Computed values

When Pd4PtNb (Cmmm, orthorhombic) is calculated with mBEEF, the density of states within about 0.4 eV of the Fermi energy is 0.681 states/eV per atom. When a neutral lead-on-sulfur antisite (site 2 of 3) in SnPb3S4 (Pmm2, orthorhombic) (32-atom simulation cell, with respect to the elemental phases) is calculated with vdW-DF-cx (remark: doubtful: it includes the strain energy of another functional's geometry), the E_form is 3.17 eV.